(111) cobalt surface (space group Fm-3m, #225), t_film = 10.0 Å by DFT (PBEsol) => mean distance to the closest neighbouring atom 2.412 angstrom, slab thickness between the outermost nuclei 7.920 angstrom, minimum interatomic distance 2.403 angstrom
(11-20) Be2BiI surface (space group P3m1, #156), t_film = 4.1 Å by DFT (r2SCAN) (remark: doubtful: it includes the strain energy of another functional's geometry) => surface energy γ 0.14 J/m2
LiPO2H2 (space group C2/m, #12) by DFT-LDA => calculated lowest direct bandgap 4.866 eV
TlVO3 (space group R-3) by DFT (PBEsol) => effective mass of electrons 4.01 m_0